DFT results

zinc-blende GaAs [F-43m], B on Ga's site next to a vacancy of Ga, charge -1, spin 1, about Cs symmetry, nucleus: Ga with 4 As at 2.44 to 2.50 Å, 4.32 Å from the atom with the most spin, mean of 2 alike by DD-PBE0 on HSE06 geometries -> spin density integrated over the atom's Voronoi cell 0.010 electrons
a-GaZnO (Ga:Zn = 2:1), O atom (bonded to 3 Ga and 1 Zn; to 2 Ga and 1 Zn without the defect; 2.86 Å from the defect) at interstitial H (charge -1; as a hydroxyl; nearest metals Ga at 2.4 Å, Zn at 2.5 Å, Ga at 2.7 Å, Zn at 2.8 Å and Ga at 2.9 Å) by HSE06 on r²SCAN geometries (remark: such values missed their lab check; a learned potential made the glass; metals trap two of the electrons; includes a lasting rearrangement of the glass) -> ¹⁷O quadrupole coupling C_Q (eQV_zz/h) -4.15 MHz